DFT results

compound	symmetry	functional	intensity reflection coefficient at 450 nm [%]	intensity reflection coefficient at 550 nm [%]	intensity reflection coefficient at 633 nm [%]	intensity reflection coefficient at 650 nm [%]
Pt2Cu3Au2	C2/m, no. 12	r2SCAN	57	62	66	66
BaPt	Cmcm, no. 63	r2SCAN	43	44	43	43
Y2Pd2In	Cmmm, no. 65	r2SCAN	42	48	56	57
Nb2VFe	P4/mmm, no. 123	r2SCAN	57	63	63	63
BaPd2Pt	R-3m, no. 166	r2SCAN	51	54	52	52
Y3ZnGa2	P-3m1, no. 164	r2SCAN	60	58	58	59
CaPd2Sb2	I4/mmm	r2SCAN	47	44	47	47
SrMgIn2Ga2	P-3m1	r2SCAN	72	68	70	69
LaPtCu4	P-6m2, no. 187	r2SCAN	51	51	57	58
TaNb6Mo2	C2/m, no. 12	r2SCAN	58	57	58	59
Au2ZnAl2	Pmmn, no. 59	r2SCAN	55	60	60	60
Ba2LaTe3	P-3m1, no. 164	r²SCAN+rVV10	22	16	9	8
La6AlSe5	C2/m	r²SCAN+rVV10	21	30	29	30
Sr6Ag5Sn	Cmmm	r2SCAN	43	49	54	55
BaInGe	P63/mmc, no. 194	r2SCAN	44	43	40	39
EuPb3	Pm-3m	r2SCAN	76	79	82	82